Computed values

Calculations on HfPd5Sb2 in I4/mmm with DFT (r2SCAN) yield an average volume per atom of 20 A^3/atom.

With DFT-PBEsol, we obtain for Pt2GaO6 in P42/mnm an average volume per atom of 10 A^3/atom.

With DFT (r2SCAN), we obtain for monoclinic Hf7Pd35Te12 in C2/m, No. 12 an average volume per atom of 21 A^3/atom.

Calculations on orthorhombic Ti3Sn7O20 in Cmmm, No. 65 with DFT (r2SCAN) yield an average volume per atom of 12 A^3/atom.

Calculations on tetragonal GaTi3N3 in P4/nmm, No. 129 with DFT (r2SCAN) yield an average volume per atom of 11 A^3/atom.

Calculations on Nd3AsTe3 in R3c with r²SCAN+rVV10 yield an average volume per atom of 29 A^3/atom.

With DFT (r2SCAN), we obtain for monoclinic Co4Ge3As in Pm, No. 6 an average volume per atom of 13 A^3/atom.

Calculations on CoIrGe2 in P21/m with DFT (r2SCAN) yield an average volume per atom of 14 A^3/atom.

Calculations on Al4Nb3O14 in P-1 with DFT (r2SCAN) yield an average volume per atom of 10 A^3/atom.

With DFT (r2SCAN), we obtain for Y2OsPtAl2 in Pmc21 an average volume per atom of 19 A^3/atom.

With DFT (r2SCAN), we obtain for CsNdIr4Si4 in P4mm an average volume per atom of 21 A^3/atom.

With DFT (r2SCAN), we obtain for Ta3Nb5GaGe7As8 in Pm an average volume per atom of 17 A^3/atom.

Calculations on monoclinic Fe7Pd3 in C2/m, No. 12 with DFT (r2SCAN) yield an average volume per atom of 13 A^3/atom.

Calculations on tetragonal Nb2S in P4/nmm, No. 129 with r²SCAN+D4 yield an average volume per atom of 17 A^3/atom.

Calculations on trigonal CoPt6 in P-3m1, No. 164 with DFT (r2SCAN) yield an average volume per atom of 15 A^3/atom.

Calculations on trigonal Hf6Zr10Al4C13S7 in P3m1, No. 156 with DFT (r2SCAN) yield an average volume per atom of 14 A^3/atom.

With r²SCAN+rVV10, we obtain for triclinic ordered PbMg0.5Zn3.5SnO4 in P1, No. 1 an average volume per atom of 15 A^3/atom.

With r²SCAN+rVV10, we obtain for tetragonal ordered Hg0.4Cd0.6Te0.2S0.8 in I-4m2, No. 119 an average volume per atom of 27 A^3/atom.

With DFT (r2SCAN), we obtain for cubic Ti3VRe2O in Fd-3m, No. 227 an average volume per atom of 14 A^3/atom.

Calculations on trigonal ordered K0.5Na0.5ZnP in P-3m1, No. 164 with r²SCAN+rVV10 yield an average volume per atom of 22 A^3/atom.

With r²SCAN+rVV10, we obtain for K6MgI8 in Fm-3m an average volume per atom of 44 A^3/atom.

Calculations on Li6Nb5WOF35 in P1 with optB86b-vdW yield an average volume per atom of 12 A^3/atom.

With r²SCAN+rVV10, we obtain for WTeS in Pnnm an average volume per atom of 22 A^3/atom.

With DFT (r2SCAN), we obtain for cubic YZrAs2 in Fd-3m, No. 227 an average volume per atom of 22 A^3/atom.

With DFT (r2SCAN), we obtain for cubic BaAgAsS3 in P213, No. 198 an average volume per atom of 31 A^3/atom.

Calculations on Ga3BN4 in Cm with hybrid DFT (HSE06) yield an average volume per atom of 10 A^3/atom.

With DFT (r2SCAN), we obtain for orthorhombic Ti6Nb2N8Te in Cmmm, No. 65 (spin polarisation off) an average volume per atom of 13 A^3/atom.

With DFT (r2SCAN), we obtain for tetragonal Zr5CoRhIn in P4/mmm, No. 123 an average volume per atom of 20 A^3/atom.

Calculations on Sc4GeP3 in Pm-3m with DFT (r2SCAN) yield an average volume per atom of 19 A^3/atom.

With DFT (r2SCAN), we obtain for orthorhombic La2RuSi3 in Fmmm, No. 69 an average volume per atom of 22 A^3/atom.

Calculations on orthorhombic Ni2SnSb in Pmma, No. 51 with r²SCAN+rVV10 yield an average volume per atom of 17 A^3/atom.

With DFT (r2SCAN), we obtain for tetragonal LiBa2ScSi2 in P-4m2, No. 115 an average volume per atom of 28 A^3/atom.